First-principles data

- Ag1 Ba1 S1 Sc1 Se2 [Cmcm]: r²SCAN shifted to the HSE06 gap refractive index at long wavelengths 2.62, electronic permittivity 6.86, refractive index at 589 nm 2.90, birefringence at long wavelengths 0.103, birefringence at 589 nm 0.228, onset of direct absorption at 1 per μm 2.21 eV